formula & symmetry & theory & remark & volume per atom [Å³ per atom] \\
\hline
F2I2Ru & Cmmm & rVV10 & not the ground state & 21 \\
CoCuTi & I4mm & MACE-MPA-0 (machine-learned potential) & - & 13 \\